Computed values

crystal; symmetry; case; theory; remark; result
pristine tungsten (110) substrate; -; "surface W atom (bonded to H and 10 W, and to C of the adsorbate; level with the adsorbate-free surface's top heavy atom) beside intact adsorbed acetylacetone (enol), adsorbed at a surface density of 0.88 × 10¹⁴ per cm²"; r²SCAN on r²SCAN+rVV10 geometries; -; "Bader charge of W (ground state) 0.08 e; Bader charge of W (with the core hole, counting its charge) -0.50 e"
molybdenum (Mo); Im-3m; W_Mo at the unstable stacking fault along the 1/2[1-11] slip path on (110); r2SCAN; -; "Bader charge of W (on the site nearest the fault plane) -0.16 e; distance from W to its nearest atom (on the site nearest the fault plane) 2.728 Å; Bader charge of W (far from the fault) -0.18 e; distance from W to its nearest atom (far from the fault) 2.731 Å; relaxation volume (far from the fault) 0.3 Å³"
ruthenium (Ru); Fm-3m; Ru-site W at the (111) ISF; r²SCAN (VASP); -; "Bader charge of W (on the site nearest the fault plane) 0.9 e; shortest W-Ru distance (on the site nearest the fault plane) 2.627 Å; displacement of W off its site (on the site nearest the fault plane) 0.01 Å; Bader charge of W (far from the fault) 0.9 e; shortest W-Ru distance (far from the fault) 2.687 Å; displacement of W off its site (far from the fault) 0.00 Å"
one W atom on free-standing monolayer 1H-WS2 with two S vacancies, one in each face and as close as they can be; -; where it lands; r²SCAN+rVV10; -; "Bader charge of W 0.34 e; Hirshfeld moment of W 0.00 μB; net spin moment 0 μB; shortest W-W distance 2.42 Å; shortest W-S distance 2.58 Å"
bare NiSi (010) substrate (Pnma axes, b < a, c); -; W atom (bonded to 6 C) of intact adsorbed W(CO)6, adsorbed at a surface density of 0.89 × 10¹⁴ per cm²; r²SCAN on r²SCAN+rVV10 geometries; "the thin slab distorts; the surface is metastable, as it has a lower form; a bond of the surface opens"; "Bader charge of W (ground state) 1.54 e; Bader charge of W (with the core hole, counting its charge) 1.21 e; adsorbate's gain of Bader electrons with the core hole (which overstates the charge transfer) 0.86"
2H-tungsten diselenide; -; Cl-vacancy pair (ClSe–VSe), 2H polytype, at the measured lattice, charge +1, atom: W with 1 Cl at 2.43 Å and 4 Se at 2.52 to 2.53 Å, 2.4 Å from the defect; r2SCAN; -; "Bader charge of W (ground state) 0.94 e; change in the Bader charge of W (from the perfect crystal) -0.14 e"
tungstenite (tungsten disulfide); P63/mmc; N-H pair (N(S)–H(i)), 2H polytype, at the measured lattice, charge 0, atom: W with 1 N at 2.10 Å and 5 S at 2.40 to 2.41 Å, 2.1 Å from the defect; r2SCAN; -; "Bader charge of W (ground state) 1.49 e; change in the Bader charge of W (from the perfect crystal) 0.11 e"
ditantalum nitride (Ta2N); P-31m; vacancy-mediated W diffusion, occupying the Ta lattice site, associated with a missing Ta atom; r2SCAN; -; "Bader charge of W (in the lowest state) 0.34 e; magnetic moment of W (in the lowest state) 0.0 μB; relaxation volume (in the lowest state) -5.7 Å³; shortest W-N distance (in the lowest state) 2.10 Å"